Calculated properties

We ran ωB97M-V//ωB97X-D3(BJ) on the gas-phase dissociative ionization e⁻ + MnCp(CO)(NH3) → Mn(CO)(NH3)⁺ + Cp + 2 e⁻ (remark: not checked against measurements; a ground state's spin is unsure) and found that its thermochemical threshold energy at 0 K is 8.65 eV. When the gas-phase ion-pair formation e⁻ + Sn(Me-amd)2 → Sn(Me-amd)⁺ + Me-amd⁻ + e⁻ (Me-amd: N,N'-dimethylacetamidinato) is calculated with PBE0-D3(BJ)//ωB97X-D3(BJ) (remark: not checked against measurements), the thermochemical threshold energy at 0 K is 7.08 eV. When the gas-phase dissociative electron attachment e⁻ + ZnH(NHtBu) → ZnH⁻ + NHtBu is calculated with CCSD(T)//ωB97X-D3(BJ) (remark: not checked against measurements), the thermochemical threshold energy at 0 K is 2.76 eV. When the gas-phase ion-pair formation e⁻ + SnH2(NMe2) → SnH2⁻ + NMe2⁺ (rearranged) + e⁻ is calculated with PBE0-D3(BJ)//ωB97X-D3(BJ) (remark: not checked against measurements), the thermochemical threshold energy at 0 K is 6.25 eV. We ran CCSD(T)//ωB97X-D3(BJ) on the gas-phase dissociative ionization e⁻ + InCl(OtBu) → In(OtBu) + Cl⁺ + 2 e⁻ (remark: not checked against measurements) and found that its thermochemical threshold energy at 0 K is 14.86 eV. We ran B2GP-PLYP-D3(BJ)//ωB97X-D3(BJ) on the gas-phase dissociative electron attachment e⁻ + Se(NHMe)(NEtMe) → Se(NHMe) + NEtMe⁻ (remark: not checked against measurements) and found that its thermochemical threshold energy at 0 K is 1.26 eV. When the gas-phase dissociative ionization e⁻ + W(PF3)4 → W(PF3)3⁺ + PF3 + 2 e⁻ is calculated with r²SCAN-D4//ωB97X-D3(BJ) (remark: not checked against measurements), the thermochemical threshold energy at 0 K is 10.03 eV. When the gas-phase ion-pair formation e⁻ + NbCl4(OSiMe3) → NbCl3(OSiMe3)⁺ + Cl⁻ + e⁻ is calculated with B2GP-PLYP-D3(BJ)//ωB97X-D3(BJ) (remark: not checked against measurements), the thermochemical threshold energy at 0 K is 6.43 eV. We ran CCSD(T)//ωB97X-D3(BJ) on the reaction SeH(NiPr2)(g) + e⁻ → SeH(g) + NiPr2⁻(g) (remark: not checked against measurements) and found that its thermochemical threshold energy at 0 K is 1.13 eV. When the gas-phase dissociative ionization e⁻ + Sb(SiMe3)Cl2 → Sb(SiMe3)Cl⁺ (rearranged) + Cl + 2 e⁻ is calculated with CCSD(T)//ωB97X-D3(BJ) (remark: not checked against measurements), the thermochemical threshold energy at 0 K is 10.60 eV. When the gas-phase dissociative electron attachment e⁻ + BPhCl2 → BCl2⁻ + Ph is calculated with CCSD(T)//ωB97X-D3(BJ) (remark: not checked against measurements), the thermochemical threshold energy at 0 K is 3.69 eV. We ran B2GP-PLYP-D3(BJ)//ωB97X-D3(BJ) on the gas-phase dissociative ionization e⁻ + MnCp(CO)(CNMe) → Mn(CO)(CNMe)⁺ + Cp + 2 e⁻ (CNMe: methyl isocyanide) (remark: not checked against measurements; a ground state's spin is unsure; spin-contaminated) and found that its thermochemical threshold energy at 0 K is 8.85 eV.